Computed values

hexagonal CoCuSn2 (P-6m2, no. 187) | AM05 | electronic density of states near the Fermi level (within about 0.4 eV): 0.734 states/eV per atom
SrAuBi2, (100) film, about 7 Å thick (on the ordered crystal's own axes), with Eu for the outermost Sr | DFT-r2SCAN | E_vac − EF: 3.8 eV
monoclinic Sr3Mg2In9 (C2/m, no. 12), neutral boron in an interstitial position (B_i), 28-atom cell | HSE03 | electronic density of states near the Fermi level (within about 0.4 eV): 0.317 states/eV per atom
tetragonal Tl4InBr5 (I4/m, no. 87), (100) surface plane, 5.2 Å film | DFT-PBEsol | electron affinity χ: 2.9 eV
tetragonal Co2ZrSi2 (I4/mmm, no. 139), zirconium-site silver (Ag_Zr), 1 in 5 | r²SCAN+SOC | substitution energy: 4.0 eV
tetragonal NiCu2Al (I-4m2, no. 119), (100) surface plane, 9.1 Å film | DFT-r2SCAN | average distance from each atom to its closest neighbor: 2.479 Å | slab thickness between the outermost nuclei: 7.345 Å | shortest interatomic distance: 2.431 Å
trigonal Hf2ZrTiSe8 (P3m1, no. 156), neutral selenium vacancy defect (v_Se) (site 8 of 8), 36-atom cell, from the pure elements | rVV10 | E_form: 3.0 eV
TiSiO4 (P-421m), (100) surface, 4.4 Å film | DFT-PBEsol | computed lowest direct band-gap energy E_dir: 3.324 eV
tetragonal YNiCuSi2 (I-4m2, no. 119), neutral native copper interstitial (Cu_i), 25-atom cell, from the pure elements | PET-OMat-S (machine-learned potential) | E_form: 2.9 eV
triclinic Ag2PdSnF8 (P-1, no. 2) | vdW-DF2 (remark: doubtful: it includes the strain energy of another functional's geometry) | formation energy per atom: -1.8 eV/atom
trigonal Hf3Zr3AuSb2 (P31m, no. 157), antimony-site bismuth (Bi_Sb), 1 in 6 | MS0 (remark: doubtful: it includes the strain energy of another functional's geometry) | substitution energy: 0.9 eV
rhombohedral GeSi7C2 (R3m, no. 160), neutral carbon vacancy defect (v_C) (next to 3 Ge and 1 Si), 30-atom cell | DFT-r2SCAN | average outward movement of the atoms coordinating the defect site: -0.184 Å | maximum host-atom displacement: 0.971 Å
trigonal lithium hexafluorohafnate (P-31m, no. 162), neutral nitrogen in an interstitial position (N_i), 27-atom cell | DFT-HSE06 | computed largest Eg near the Fermi energy: 4.170 eV | computed ε(lowest unoccupied) − ε(highest occupied): 4.170 eV
orthorhombic Y2O2Cl5 (Cmmm, no. 65) | MACE-MPA-0 (machine-learned potential) | maximum phonon frequency at Γ (simulation cell): 373.8 cm-1
monoclinic IrRhAl4 (C2/m, no. 12), (010) surface plane, 5.4 Å film | r²SCAN+SOC | E_vac − EF: 4.8 eV
rhombohedral SnSiGe2 (R3m, no. 160), tin-site gallium (Ga_Sn) (site 2 of 2), 1 in 8 | DFT-PBEsol | electronic density of states near the Fermi level (within about 0.4 eV): 0.118 states/eV per atom
monoclinic KAuCdS2 (P2/c, no. 13), (010) surface plane, 16.0 Å film | DFT-HSE06 | IP: 5.5 eV
Cd2SnGeP3As (P1) | DFT-HSE06 (remark: doubtful: it includes the strain energy of another functional's geometry) | ΔE_mix vs. C2 Cd2Ge2P3As and C2 Cd2Sn2P3As: 3.514 meV atom⁻¹
monoclinic Fe3Co3NiPt (C2/m, no. 12) | N12 | computed band gap: 0.0 eV
AlGaSeSTe (Cc) | DFT-PBEsol | average volume per atom: 26 Å³ per atom
rhombohedral Y8NSe3S3 (R-3m, no. 166) | r²SCAN+SOC | electronic density of states near the Fermi level (within about 0.4 eV): 0.352 states/eV per atom
orthorhombic Nb8Fe (Fmmm, no. 69) | MEAM (force field) | frequency of the lowest Γ-point optical mode (negative values denote imaginary frequencies): 77.83 cm-1
rhombohedral Ta2PtAl3 (R-3m, no. 166) | DFT-HSE06 | electronic density of states near the Fermi level (within about 0.4 eV): 0.362 states/eV per atom
tetragonal Pt2CuAl (P4/mmm, no. 123), copper-site nickel (Ni_Cu), 1 in 8 | DFT-r2SCAN | electronic density of states near the Fermi level (within about 0.4 eV): 0.291 states/eV per atom
tetragonal NbAu4 (I4/mmm, no. 139), (101) surface plane, 8.6 Å film | rev-vdW-DF2 | E_vac − EF: 5.1 eV
monoclinic arsenic selenide (C2/m, no. 12), arsenic-site titanium (Ti_As) (6-fold site), 12.5% Ti | rVV10 | computed largest Eg near the Fermi energy: 0.552 eV | computed ε(lowest unoccupied) − ε(highest occupied): 0.000 eV [expt.: undoped As2Se3 (amorphous): optical gap = 1.76 eV (300 K, liquid quenched)]
hexagonal ruthenium(III) bromide (P6_3/mcm, no. 193) | r²SCAN+rVV10 | electronic density of states near the Fermi level (within about 0.4 eV): 0.698 states/eV per atom
hexagonal MgCdZnSe3 (P6_3mc, no. 186) | HISS | conduction-band effective mass: 0.16 m_0
rhombohedral AgCu3 (R-3m, no. 166), silver-site lithium (Li_Ag), 12.5% Li | DFT-r2SCAN | a-axis length: 2.648 Å | lattice parameter c: 50.99 Å | average distance from the impurity site to the 12 nearest atoms: 2.737 Å | relative change in mean atomic volume: -1.391 %
tetragonal Sc4IrPd3 (P4/mmm, no. 123), neutral palladium antisite on the scandium site (Pd_Sc) (next to 8 Pd and 6 Sc), 32-atom cell, from the pure elements | DFT-r2SCAN | E_form: 0.6 eV
Zr2Pt3NiSi4 (P-4m2), Zn substituting for Ni, 1 in 4 | DFT-r2SCAN | electronic density of states near the Fermi level (within about 0.4 eV): 0.322 states/eV per atom
tetragonal TiPt (P4/mmm, no. 123), (110) surface plane, 9.8 Å film | DFT-HSE06 (remark: doubtful: it includes the strain energy of another functional's geometry) | surface energy σ: 2.3 J/m^2